DFT results

HSE06 run on β-trisilicon tetranitride (No. 176), carbon replacing silicon adjacent to carbon replacing silicon (CSi–CSi), net spin 1 μB at charge +1 and 0 μB at charge 0, in a metastable form at charge 0 (remark: the pair isn't bound at some charges) finished: transition level above valence band (+1/0) = 1.43 eV, transition level below conduction band (+1/0) = 4.33 eV
PBEsol on r2SCAN geometries run on TiN(111)/HfO2(001)/TiN(111) heterostructure with HfO2 in the monoclinic phase, O vacancy (4.5 Å into the monoclinic HfO2(001) from the electrode's outer plane; nearest its centre are Hf at 2.0 Å, Hf at 2.1 Å and Hf at 2.1 Å) in a stack (remark: atoms' shifts narrowly missed their lab check; one small model of the interface) finished: initial-state Hf 4f binding-energy shift caused by the defect (one atom 2.0 Å from the defect's centre) = 0.04 eV, initial-state Hf 4f binding-energy shift caused by the defect (one atom 2.1 Å from the defect's centre, the lower in value of 2 sorts there) = -0.21 eV, initial-state Hf 4f binding-energy shift caused by the defect (one atom 2.1 Å from the defect's centre, the higher in value of 2 sorts there) = -0.02 eV, initial-state O 1s binding-energy shift caused by the defect (one atom 2.4 Å from the defect's centre) = 0.24 eV, initial-state O 1s binding-energy shift caused by the defect (one atom 2.5 Å from the defect's centre) = 0.15 eV, initial-state O 1s binding-energy shift caused by the defect (mean over 2 atoms 2.8 Å from the defect's centre) = 0.08 eV